{"formula": "interstitial H in a stack of amorphous HfO2 between Ti3AlC(001) electrodes", "case": "9.2 Å from the electrode's outer plane at interface 1, in the amorphous HfO2, 7.2×10¹³ per cm²", "xc": "DFT-r2SCAN", "remark": "one site in one model; includes a wider rearrangement of the stack; only one void was searched; not checked against measurements", "E_f at the electrode's EF (H₂ molecule reference) [eV]": -0.32}